Task: estimate the LDA result for tetragonal Ta4W in No. 87.
Answer: calculated E_g 0.00 eV

Task: estimate the HSE06 result for Ga3Al3P4N2 in P3m1.
Answer: calculated E_g 0.63 eV

Q: What does HSE06 give for cubic cobalt phosphoselenide (CoPSe) in No. 198 (in the CoPS lattice)?
A: The calculated E_g is 1.76 eV.

Task: estimate the HSE06 result for orthorhombic Sc7Ni2Te2 in No. 44 (uniaxial [100] strain of +1.5%).
Answer: calculated E_g 0.00 eV

Q: What does HSE06+D3(BJ) give for orthorhombic C12H8O4S4 in No. 20 (+2.4% (001) biaxial strain, out-of-plane dimension fixed)?
A: The calculated E_g is 2.52 eV.

Q: What does HSE12 give for trigonal In2Ga2SSe5 in No. 164 (remark: doubtful)?
A: The calculated E_g is 0.62 eV.

Task: estimate the PBE0 result for Ag2SiSeTe2 in Cmc21 (-1.6% biaxial strain in the (100) plane).
Answer: calculated E_g 1.94 eV

Q: What does LAK give for Zr6FeGaSn in P-6 (-2% biaxial strain in the (0001) plane)?
A: The calculated E_g is 0.00 eV.

Q: What does r2SCAN give for tetragonal RhIn3 in No. 136 (+1.5% equibiaxial strain in (110))?
A: The calculated E_g is 0.00 eV.

Task: estimate the HSE06 result for rhombohedral BeMg3S2Te2 in No. 160.
Answer: calculated E_g 2.35 eV

Task: estimate the HSE06+D3(BJ) result for C25H20BrNO3 in P1.
Answer: calculated E_g 4.20 eV

Q: What does HSE06+D3 give for trigonal Ga3AlSe2S2 in No. 156 (ε = +2.4% along [1-100], all other strain components zero)?
A: The calculated E_g is 2.06 eV.

Task: estimate the r2SCAN result for SnTe in F-43m (remark: doubtful: the gap is so narrow that the bands may be crossed or inverted).
Answer: calculated E_g 0.08 eV
In the lab, SnTe (rock salt) shows a band gap of 0.18 eV (300 K, direct).

Task: estimate the MS0 result for tetragonal MgIn2SiN4 in No. 121 (+2.4% equibiaxial strain in (001)).
Answer: calculated E_g 1.45 eV

Q: What does HSE06 give for trigonal Ga2Al4P5As in No. 156 (-4.5% equibiaxial strain in (0001))?
A: The calculated E_g is 1.36 eV.

Q: What does HSE06 give for orthorhombic PtCu3Al in No. 44?
A: The calculated E_g is 0.00 eV.

Q: What does optB88-vdW give for InGa2BP4 in R3m (remark: doubtful: the gap is so narrow that the bands may be crossed or inverted)?
A: The calculated E_g is 0.10 eV.

Task: estimate the LDA result for tetragonal Ru2Rh2Cu2AlGa in No. 99.
Answer: calculated E_g 0.00 eV

Q: What does QSGW give for monoclinic Al2SeSCl2 in No. 6?
A: The calculated E_g is 6.26 eV.

Task: estimate the r2SCAN+rVV10 result for orthorhombic Mo3Pt4Co in No. 35.
Answer: calculated E_g 0.00 eV

Q: What does N12-SX give for orthorhombic potassium tantalum oxide (KTaO3) in No. 65?
A: The calculated E_g is 3.87 eV.
Experiment gives KTaO3 (perovskite, Pm-3m) a band gap of 3.5 eV (approximate).

Task: estimate the r2SCAN result for monoclinic Au4Sn2BiSb in No. 3.
Answer: calculated E_g 0.00 eV

Q: What does LDA give for brookite titanium(IV) oxide in No. 61 (+1.5% equibiaxial strain in (001))?
A: The calculated E_g is 2.12 eV.
As measured, unstrained TiO2 (brookite, Pbca) has a band gap of 3.3 eV (approximate value).

Q: What does GW (G₀W₀@HSE06) give for orthorhombic YInPb2O7 in No. 74 (in the YInRu2O7 lattice)?
A: The calculated E_g is 2.69 eV.

Task: estimate the HSE06 result for rhombohedral Be3HgZn3S7 in No. 160.
Answer: calculated E_g 2.47 eV

Task: estimate the r2SCAN result for tetragonal Ti8PdAuZn2 in No. 139.
Answer: calculated E_g 0.00 eV

Task: estimate the HSE06 result for Mg3Zn5S8 in R3m.
Answer: calculated E_g 3.57 eV

Q: What does HSE06 give for tetragonal SrLi2SiTe4 in No. 121?
A: The calculated E_g is 1.32 eV.

Task: estimate the HSE06 result for monoclinic Sr2MnN2O8 in No. 12 (remark: doubtful: two programs disagree under PBEsol).
Answer: calculated E_g 3.38 eV

Q: What does PBEsol0 give for tetragonal SrPdS in No. 109?
A: The calculated E_g is 1.62 eV.

Q: What does HSEsol give for tetragonal HfRh4In2Si in No. 123 (+2% (001) biaxial strain, out-of-plane dimension fixed)?
A: The calculated E_g is 0.00 eV.

Task: estimate the HSE06 result for monoclinic CuHg2GaSe4 in No. 5.
Answer: calculated E_g 0.47 eV